Calculated properties

crystal, case, method, remark, log10 of the fraction of collisions leading to reaction at 100 °C (high-pressure limit), log10 of the fraction of collisions leading to reaction at 200 °C (high-pressure limit), log10 of the fraction of collisions leading to reaction at 300 °C (high-pressure limit), log10 of the fraction of collisions leading to reaction at 400 °C (high-pressure limit)
the gas-phase protolysis SnH2Cl2 + H2 → SnH3Cl + HCl, -, transition-state theory with Eckart tunneling on ωB97M-V//ωB97X-D3(BJ), this method missed its lab check on rates, -27.7, -22.5, -19.2, -16.8
gas-phase ligand exchange MoCp2Cl2 + BH3 → MoHCp2Cl + BH2Cl, -, transition-state theory with Eckart tunneling on ωB97M-V//ωB97X-D3(BJ), not checked against measurements, -11.3, -10.0, -9.1, -8.4
gas-phase insertion SiH(N(CH3)2)3 + SiF2 → CH3N(CH3)Si(N(CH3)2)(SiHF2)N(CH3)CH3, -, transition-state theory with Eckart tunneling on ωB97M-V//ωB97X-D3(BJ), this method missed its lab check on rates; may be far slower at low pressure, -17.4, -14.9, -13.2, -12.0
gas-phase ligand exchange Sc(N(CH3)2)3 + Si2H6 → ScH(N(CH3)2)2 + CH3N(CH3)SiH2SiH3, -, transition-state theory with Eckart tunneling on ωB97M-V//ωB97X-D3(BJ), "not checked against measurements; overstated, as the saddle lies below the reactants", -6.3, -4.6, -4.0, -4.0
vapor-phase ligand metathesis of BBr3 with SiH2I2 giving BBr2I and SiH2BrI, -, transition-state theory with Eckart tunneling on ωB97M-V//ωB97X-D3(BJ), not checked against measurements, -21.6, -18.3, -16.1, -14.5
vapor-phase ligand metathesis of MoO2Br2 with Ga(CH3)3 giving MoO2(CH3)Br and Ga(CH3)2Br, -, transition-state theory with Eckart tunneling on ωB97M-V//ωB97X-D3(BJ), "not checked against measurements; overstated, as the saddle lies below the reactants", -6.9, -6.7, -6.6, -6.5
gas-phase reaction Hf(MeCp)2(CH3)2 + HOSiH2OSiH2OH → Hf(OSiH2OSiH2OH)(MeCp)2(CH3) + CH4, path: direct proton transfer from the second OH; second reactant: a molecular model of a pair of neighbouring silanols; surface modeled: silica, transition-state theory with Eckart tunneling on ωB97M-V//ωB97X-D3(BJ), not checked against measurements, -10.2, -9.9, -9.6, -9.5
bimolecular gas-phase abstraction step O + Zn(CH3)2 → Zn(CH2)(CH3) + OH, -, transition-state theory with Eckart tunneling on ωB97M-V//ωB97X-D3(BJ), "in ωB97M-V at 300 °C it's limited by collisions, so only an upper bound; overstated, as the saddle lies below the reactants; the pair may be trapped as a complex", 0.0, 0.0, 0.0, 0.0
gas-phase addition Mo((CH3)3CN)2Cl2 + BCl3 → Mo(BCl2NC(CH3)3)((CH3)3CN)Cl3, -, transition-state theory with Eckart tunneling on ωB97M-V//ωB97X-D3(BJ), not checked against measurements; may be far slower at low pressure, -9.1, -8.6, -8.3, -8.0
gas-phase conversion of RuO(OH)F3 to RuO(OH)2F2 via protonolysis by H2O with release of HF, -, transition-state theory with Eckart tunneling on ωB97M-V//ωB97X-D3(BJ), this method missed its lab check on rates, -6.8, -6.5, -6.2, -6.0
reaction MoO2I2 + (CH3)3CNH2 → MoO2((CH3)3CNH)I + HI in the gas phase, -, transition-state theory with Eckart tunneling on ωB97M-V//ωB97X-D3(BJ), this method missed its lab check on rates, -11.2, -10.2, -9.5, -9.0
gas-phase abstraction Cu(hfac)(cod) + OH → Cu(cyclo[CH2CH2CHCHCH2CHCHCH])(hfac) + H2O, "cod: 1,5-cyclooctadiene, hfac: hexafluoroacetylacetonate", transition-state theory with Eckart tunneling on ωB97M-V//ωB97X-D3(BJ), "not checked against measurements; overstated, as the saddle lies below the reactants", 0.0, -0.1, -0.4, -0.9
vapor-phase ligand metathesis of SnH(CH3)3 with SiH4 giving SnH2(CH3)2 and SiH3CH3, -, transition-state theory with Eckart tunneling on ωB97M-V//ωB97X-D3(BJ), not checked against measurements, -40.3, -32.7, -27.6, -24.1